Simulation summary

## Ba2 La1 O6 Ta1 [R-3, no. 148]
r2SCAN meta-GGA results
harmonic mean of the directional hole effective masses: 1.876 m_0

## Ba3 Sn1 Te4 [Pmm2, no. 25]
GAM results
remark: doubtful
harmonic mean of the directional hole effective masses: 0.616 m_0

## Ba2 O6 Pb1 Zr1 [C2/m, no. 12]
r2SCAN+rVV10 results
remark: doubtful
harmonic mean of the directional hole effective masses: 1.927 m_0

## Bi2 Ge2 S5, free-standing 2D crystal, lattice fixed to that of Ge2Bi2Se5
TASK results
harmonic mean of the directional hole effective masses: 1.875 m_0